## an extra Mn atom in porous organosilicate glass (SiCOH) with two methyl groups to three Si, charge 0, mean over cells' lowest sites
HSE06 on r2SCAN geometries results
remark: not checked against measurements; the glass is a bond-switching model
E_sol vs. isolated Mn atom: -0.55 eV